Calculated properties

1. BaGaSi5 in Pnma: DFT-r2SCAN density 3.99 g/cc, cohesive energy 4.21 eV/atom, density of states at the Fermi level 0.144 per eV per atom
2. HgGe5Si2SbAs in #156: DFT-r2SCAN modulus of elasticity in shear 21 GPa, tensile modulus 51 GPa
3. Zr2Mo2GeC3 in #194: isotropic Eliashberg theory in r²SCAN T_c (iso. Eliashberg, r2SCAN) 26.2 K
4. AgCuIn2S4 in I-4: DFT-HSE06 maximum directional lattice thermal conductivity κ_lat at T = 300 K (BTE with HSE06 force constants) 3.29 W/(m·K)
5. niobium oxide NbO2 in #14: DFT-r2SCAN lowest plasma frequency ω_p along any direction 2.02 eV, maximum plasma frequency over all directions 2.83 eV, unscreened plasma frequency along a 2.08 eV, ω_p,b 2.67 eV, Drude plasma frequency for E ∥ c 2.82 eV, v_F (rms) 2.56 10⁵ m/s
6. Si6P in #62: DFT-r2SCAN density 2.43 g/cc, energy relative to competing phases 97 meV per atom, cohesive energy 4.44 eV/atom, density of states at the Fermi level 0.26 per eV per atom
7. GaGe2SbTe6 in #1: r²SCAN's bands fitted to HSE06's (with spin-orbit coupling) E_CBM − E_VBM of the bands used (HSE06+SOC) 0.67 eV
8. gallium aluminum oxide Ga2Al4O9 in #165, temperature: 300: DFT-r2SCAN maximum directional lattice thermal conductivity at 300 K from the Boltzmann transport equation with r2SCAN 17.78 W/(m·K), average LTC at 300 K excluding isotope scattering, from r2SCAN Boltzmann transport calculations 15.82 W/(m·K), four-phonon contribution to the total scattering rate of heat-carrying phonons at 300 K (BTE, r2SCAN) 3.0 %, κ-weighted median phonon MFP (r2SCAN, BTE, 300 K) 82.5 nm, κ_L along a at 300 K (BTE, r2SCAN) 14.58 W/(m·K), κ_L along b at 300 K (r2SCAN, phonon BTE) 14.58 W/(m·K)
9. LaP3N6 in #61: DFT-r2SCAN modulus of elasticity in shear 66 GPa, tensile modulus 166 GPa
10. magnesium aluminum oxide Mg5Al6O14 in #2: DFT-r2SCAN enthalpy of formation -3.16 eV/atom
11. PbSeO3 in #76: DFT-r2SCAN calculated E_g^dir 3.96 eV [measured: PbSeO3 (P21/m): band gap 3.17 eV]
12. alpha-TiNBr in Pmmn, carriers: electrons: a model fitted to full electron-phonon transport (PBEsol, on bands fitted to HSE06's) n-type PF_max 8 μW/(cm K²)
13. ZnSnS2 in P63mc, (21-30) surface: DFT-r2SCAN (remark: perhaps lowered by a distortion) surface energy σ 0.31 J/m²
14. barium lead telluride Ba3PbTe4 in #63: r²SCAN+rVV10 net magnetization 0.00 μB per atom
15. Ti3GaC2 MAX phase: DFT-r2SCAN enthalpy of formation -0.93 eV/atom
16. CdAs4 in P21/c: r²SCAN+rVV10 density 5.68 g/cc, cohesive energy 2.79 eV/atom, density of states at the Fermi level 0.013 per eV per atom
17. ZrSnSi2Se6 in #7: r²SCAN+rVV10 enthalpy of formation -0.73 eV/atom
18. BaYInWO6 in #160: DFT-r2SCAN atomic volume 14.7 Å³ per atom
19. lead hafnium selenide Pb2HfSe4 in #55: r²SCAN+rVV10 net magnetization 0.00 μB per atom
20. SrHg3Ti4O12 in R3: DFT-r2SCAN atomic volume 11.6 Å³ per atom
21. PbSnGe2Te4 in #160, temperature: 600, bands: hse06, carriers: electrons, doping: 19: perturbation theory (r²SCAN) clamped-ion permittivity ε_∞ used for AMSET transport calculations 34.8
22. MnCN2 in #166, temperature: 300: Boltzmann equation in r²SCAN mean relative phonon linewidth at 300 K (BTE, r2SCAN) 2.38 %, relative coherence contribution to the lattice thermal conductivity at 300 K (BTE, r2SCAN) 3.50 %
23. scandium zirconium nitride Sc3Zr2N4 in #166: anisotropic Eliashberg theory in r²SCAN r2SCAN superconducting critical temperature from the anisotropic Eliashberg equations with any spin–orbit coupling (SOC) correction applied 0.7 K
24. Ir6Zn2B in Fm-3m, (331) surface: DFT-r2SCAN E_vac − E_F 5.12 eV